First-principles data

* thallium(I) molybdate (space group C2): r2SCAN meta-GGA cell length a 10.45 Å, unit-cell parameter b 6.499 Å, unit-cell edge length c 8.043 Å
* intermetallic Mg2Au3Ag3 (space group Immm), substitutional nickel on the gold site (Ni_Au) (14-fold site), 1 in 12: r2SCAN meta-GGA cell length a 4.797 Å, unit-cell parameter b 4.803 Å, unit-cell edge length c 12.02 Å, ⟨d⟩ from the doped site to its 14 NNs 2.966 Å, ΔV/V (per-atom volumes) -1.172 %